Simulation summary

- SbAlF6 (R-3, rhombohedral): PET-MAD-S 1.6+D3(BJ) (machine-learned potential) volume 12.9 Å³ per atom
- Al5N2P3 (R3m, rhombohedral): DFT-PBEsol volume 16.1 Å³ per atom
- CsK2Ag3Sb2 (R-3m): PET-OMat-S+D3(BJ) (machine-learned potential) volume 31.4 Å³ per atom
- chalcopyrite Ga0.5Al0.5P: GFN1-xTB (tight binding) volume 21.9 Å³ per atom